{"formula": "FeTa2O6", "sg": "C2/m", "case": "(010) surface, 5.6 Å film", "xc": "DFT-PBEsol", "E_surf [J/m2]": 0.99}
{"formula": "LiAuH2(11-20) surface", "sg": "R-3m, no. 166", "case": "4.7 Å film", "xc": "DFT-HSE06", "E_surf [J/m2]": 0.30}
{"formula": "Ta2Mo(100) surface", "sg": "C2/m, no. 12", "case": "16.0 Å film", "xc": "DFT-PBEsol", "E_surf [J/m2]": 3.25}
{"formula": "Pt2B(010) surface", "sg": "Fddd, no. 70", "case": "8.6 Å film", "xc": "DFT-HSE06", "remark": "doubtful: it includes the strain energy of another functional's geometry", "E_surf [J/m2]": 1.52}
{"formula": "VWAsP(010) surface", "sg": "Pmn2_1, no. 31", "case": "11.4 Å film", "xc": "DFT-r2SCAN", "E_surf [J/m2]": 2.13}
{"formula": "Sc2BiO2(101) surface", "sg": "I4/mmm, no. 139", "case": "10.5 Å film", "xc": "DFT-r2SCAN", "E_surf [J/m2]": 0.96}
{"formula": "MnGe4Se5(100) surface", "sg": "I4, no. 79", "case": "8.7 Å film", "xc": "DFT-PBEsol", "E_surf [J/m2]": 0.38}
{"formula": "Y2CuTe(100) surface", "sg": "Cmcm, no. 63", "case": "8.1 Å film", "xc": "DFT-PBEsol", "E_surf [J/m2]": 1.05}
{"formula": "Zr2MoGe6(001) surface", "sg": "C222, no. 21", "case": "6.9 Å film", "xc": "DFT-r2SCAN", "E_surf [J/m2]": 1.51}
{"formula": "In8GaSn6(10-11) surface", "sg": "R-3, no. 148", "case": "13.6 Å film", "xc": "HISS", "remark": "doubtful: it includes the strain energy of another functional's geometry", "E_surf [J/m2]": 0.32}
{"formula": "ScRhGe(010) surface", "sg": "Pnma, no. 62", "case": "6.2 Å film", "xc": "DFT-r2SCAN", "E_surf [J/m2]": 1.80}
{"formula": "Ba2CuO3", "sg": "Immm", "case": "(100) surface, 5.6 Å film", "xc": "DFT-r2SCAN", "E_surf [J/m2]": 1.42}
{"formula": "NiCuAl2(110) surface", "sg": "Fm-3m, no. 225", "case": "8.2 Å film", "xc": "DFT-PBEsol", "E_surf [J/m2]": 1.48}
{"formula": "InGa4Al(100) surface", "sg": "C2/m, no. 12", "case": "6.8 Å film", "xc": "DFT-HSE06", "remark": "doubtful: it includes the strain energy of another functional's geometry", "E_surf [J/m2]": 0.41}
{"formula": "RbHgF2Br(010) surface", "sg": "P2_1/m, no. 11", "case": "4.8 Å film", "xc": "DFT-PBEsol", "E_surf [J/m2]": 0.13}
{"formula": "BaTiV2O8(110) surface", "sg": "C2/m, no. 12", "case": "14.1 Å film", "xc": "MACE-MPA-0 (machine-learned potential)", "E_surf [J/m2]": 1.01}
{"formula": "La5GaSe4(100) surface", "sg": "I4/m, no. 87", "case": "9.6 Å film", "xc": "r²SCAN+D4", "remark": "doubtful: it includes the strain energy of another functional's geometry", "E_surf [J/m2]": 1.00}
{"formula": "Ag2Cu(001) surface", "sg": "Fmmm, no. 69", "case": "16.4 Å film", "xc": "EAM (force field)", "E_surf [J/m2]": 0.94}
{"formula": "Ca2Zn3Ge(110) surface", "sg": "Pmc2_1, no. 26", "case": "3.8 Å film", "xc": "HISS", "remark": "doubtful: it includes the strain energy of another functional's geometry", "E_surf [J/m2]": 1.12}
{"formula": "Y3AsS2(11-20) surface", "sg": "P-3m1, no. 164", "case": "3.9 Å film", "xc": "r²SCAN+SOC", "remark": "doubtful: it includes the strain energy of another functional's geometry", "E_surf [J/m2]": 1.19}
{"formula": "WAl(001) surface", "sg": "P4/nmm, no. 129", "case": "11.6 Å film", "xc": "DFT-r2SCAN", "E_surf [J/m2]": 1.31}
{"formula": "Ba2Mg2ScBi4(001) surface", "sg": "C2/m, no. 12", "case": "14.4 Å film", "xc": "DFT-HSE06", "remark": "doubtful: it includes the strain energy of another functional's geometry", "E_surf [J/m2]": 0.39}
{"formula": "RhPt2Ni2Al5(110) surface", "sg": "P4/mmm, no. 123", "case": "8.3 Å film", "xc": "DFT-HSE06", "remark": "doubtful: it includes the strain energy of another functional's geometry", "E_surf [J/m2]": 1.49}
{"formula": "Hf4ZrC5(110) surface", "sg": "I4/m, no. 87", "case": "20.7 Å film", "xc": "SG4", "remark": "doubtful: it includes the strain energy of another functional's geometry", "E_surf [J/m2]": 3.00}